We ran RPBE on an As3≡Ga• dangling bond near the Al2O3/In0.5Ga0.5As(110) interface (0.8 Å into the In0.5Ga0.5As from interface 2, the lower (110) face of In0.5Ga0.5As against Al2O3, total charge 0, reaction: Ga• + HF → Ga-F + H) (remark: one path at one site in one model; not checked against measurements) and found that its total-energy change from separated reactants to separated products is 0.94 eV.

We ran ωB97X-D3(BJ) on gaseous SbCl3(thf)⁺ (doublet, cation of: trichloro(tetrahydrofuran)antimony) and found that its maximum Hirshfeld Nα − Nβ on one Cl atom is 0.30 and its Hirshfeld spin population on the tetrahydrofuran ligand is 0.15.

We ran RPBE//r2SCAN+rVV10 on the reaction Co(acac)* + F* + Hacac(g) → Co(acac)2* + HF(g) at a top Co atom (originally bonded to 5 F) on CoF2(110) slab (1.25 nm² cell) (remark: not checked against measurements; crowded by its periodic images; its electronic state is in doubt) and found that its reaction energy of the ligand's uptake is 1.97 eV.

We ran RPBE//r2SCAN+rVV10 on the ligand transfer O* + SF4 → O-SF3* + F*, which hands F to a top Sc atom (originally bonded to 5 O) on clean bixbyite Sc2O3(111) (1.67 nm² cell) (remark: not checked against measurements) and found that its energy of adsorption before the reaction step (negative if bound) is 0.02 eV.